Calculated properties

When gaseous SnF3Br⁻ (doublet, anion of: bromotrifluorotin) is calculated with ωB97X-D3(BJ), the largest F-Sn-F angle is 99 degrees.

When gaseous SnF4(C2H4) (name: (ethylene)tetrafluorotin) is calculated with ωB97X-D3(BJ), the largest F-Sn-F angle is 118 degrees.